First-principles data

HISS gives C on O's site with added H near the interface of amorphous HfO2 on amorphous InGaZnO4 (1.0 Å into the amorphous InGaZnO4 from interface 2) (remark: one site in one model; one charge is only metastable; the same calculation in HSE06 missed its lab check) an E_t − E_v (+1/0), a-InGaZnO4 of 4.71 eV.

DFT (r2SCAN) gives O_i near the a-Al2O3/a-InGaZnO4 interface (5.0 Å into the amorphous Al2O3 from interface 2, bonded to 1 O at charge +2, bonded to 3 Al at charge -2) (remark: one site in one model; the glass itself may hold the carrier; its depth differs with its charge; the same calculation in HSE06 missed its lab check) an E_t − E_v (0/-2), a-InGaZnO4 of 1.23 eV.

DFT (r2SCAN) predicts that missing O atom with S added, near the boundary of amorphous SiO2 on amorphous InGaZnO4 (1.3 Å into the amorphous InGaZnO4 from interface 1) (remark: one site in one model; one charge is only metastable; the glass itself may hold the carrier; the passivant doesn't stay bonded at the defect; includes a wider rearrangement of the stack; an unsure charge correction; its depth differs with its charge; the same calculation in HSE06 missed its lab check) has an E_t − E_v (+6/+5), a-InGaZnO4 of 2.22 eV.